Computed values

formula & symmetry & method & result & experiment \\
\hline
Cu$_3$TaTe$_3$Se & R3m & r2SCAN+rVV10 shifted to the HSE06 gap & n(0) 2.94; high-frequency relative permittivity 8.66; RI at 589 nm 3.42; birefringence in the long-wavelength limit 0.088; refractive-index anisotropy at 589 nm 0.132; threshold energy for direct absorption of 1 per micrometer 2.41 eV & - \\
Ba3PN & P63/mmc & r2SCAN+rVV10 shifted to the HSE06 gap & n(0) 2.86; high-frequency relative permittivity 8.18; RI at 589 nm 3.50; birefringence in the long-wavelength limit 0.118; refractive-index anisotropy at 589 nm 0.090; threshold energy for direct absorption of 1 per micrometer 1.74 eV & - \\
C$_9$H$_3$N$_3$ & P2$_1$ & r2SCAN+rVV10 shifted to the HSE06 gap & n(0) 1.79; high-frequency relative permittivity 3.21; RI at 589 nm 1.85; birefringence in the long-wavelength limit 0.455; refractive-index anisotropy at 589 nm 0.515; Abbe number 17 & - \\
Rb3Ca2SnCl9 & P-3m1 & r2SCAN+rVV10 shifted to the HSE06 gap & n(0) 1.71; high-frequency relative permittivity 2.93; RI at 589 nm 1.75; birefringence in the long-wavelength limit 0.001; refractive-index anisotropy at 589 nm 0.001; Abbe number 27 & - \\
Ni(NO$_3$)$_2$·6H$_2$O & P-1 & r2SCAN+U+rVV10 shifted to the HSE06 gap & n(0) 1.58; high-frequency relative permittivity 2.48; RI at 589 nm 1.59; birefringence in the long-wavelength limit 0.198; refractive-index anisotropy at 589 nm 0.211; Abbe number 50 & refractive index = 1.577 (single crystal, at 589 nm, greatest principal value) \\
C$_{12}$H$_{17}$KO & P2$_1$ & r2SCAN+rVV10 shifted to the HSE06 gap & n(0) 1.66; high-frequency relative permittivity 2.77; RI at 589 nm 1.70; birefringence in the long-wavelength limit 0.100; refractive-index anisotropy at 589 nm 0.118; Abbe number 23 & - \\
Tl2RuCl6 & I4/mmm, No. 139 & r2SCAN+rVV10 shifted to the HSE06 gap & n(0) 2.25; high-frequency relative permittivity 5.07; RI at 589 nm 2.54; birefringence in the long-wavelength limit 0.116; refractive-index anisotropy at 589 nm 0.225; threshold energy for direct absorption of 1 per micrometer 1.58 eV & - \\
Li5Co2MnO8 & P1 & r2SCAN+U shifted to the HSE06 gap & n(0) 2.33; high-frequency relative permittivity 5.42; RI at 589 nm 2.49; birefringence in the long-wavelength limit 0.238; refractive-index anisotropy at 589 nm 0.311; Abbe number 9.2 & - \\